Within DFT-r2SCAN, a neutral Co monovacancy in TaCo2Cu intermetallic in P4/mmm (32-atom cell) is found to have a density of states within about 0.4 eV of the Fermi level of 0.425 states/eV per atom.

Within BEEF-vdW, a neutral Mo monovacancy in filled β-Mn-type Mo3Ni2N (24-atom cell, from the pure elements) (remark: doubtful: it includes the strain energy of another functional's geometry) is found to have a defect formation energy of 2.11 eV.

Zr substituting for Sc (site 2 of 3) in Sc3In2AlN6 in Pmm2 (1 in 12) was studied in TASK, where its theoretical widest gap near the Fermi level equals 2.053 eV and its theoretical gap between filled and empty levels equals 0.000 eV.

Sc3Ir2Zn intermetallic in P4/mmm was studied in r²SCAN+SOC (remark: doubtful), where its density of states within about 0.2 eV of the Fermi level equals 0.279 states/eV per atom.